{"formula": "a-HfO2/1L-MoS2 heterostructure", "case": "S vacancy (charge 0; 1.5 Å into the monolayer MoS2 from the interface; nearest its centre are Mo at 2.3 Å, Mo at 2.4 Å and Mo at 2.5 Å) in a stack", "xc": "PBEsol on HSE06+D3(BJ) geometries", "remark": "atoms' shifts narrowly missed their lab check; one small model of the interface", "defect-induced O 1s core-level binding-energy shift without final-state effects, for an individual atom 4.3 Å from the defect centre [eV]": 0.01}